We ran r2SCAN meta-GGA on monoclinic ordered Ta3Al0.5Ga0.5 (C2/m, monoclinic) (2 + 2 superlattice) and found that its mean separation ⟨d⟩ between aluminum and its 12 closest neighbors is 2.915 Å and its mean separation ⟨d⟩ between gallium and its 12 closest neighbors is 2.912 Å.
When orthorhombic Pt2Pd2Ni2AlGa (Pmmm, orthorhombic) (2 + 2 superlattice) is calculated with GGA-PBEsol, the mean separation ⟨d⟩ between aluminum and its 12 closest neighbors is 2.659 Å.
We ran r2SCAN meta-GGA on monoclinic Zn4Ga2MgAl (C2/m, monoclinic) (1 + 1 superlattice) and found that its mean separation ⟨d⟩ between aluminum and its 12 closest neighbors is 2.808 Å and its mean separation ⟨d⟩ between magnesium and its 12 closest neighbors is 2.846 Å.
When CuAl2Ru2 (P2/c) (2 + 2 superlattice) is calculated with r2SCAN meta-GGA, the mean separation ⟨d⟩ between aluminum and its 12 closest neighbors is 2.673 Å and the mean separation ⟨d⟩ between ruthenium and its 12 closest neighbors is 2.679 Å.